DFT results

Calculations on Mg2AlGa3O8 (No. 166) with RPA@r²SCAN yield a formation enthalpy of -2.66 eV per atom.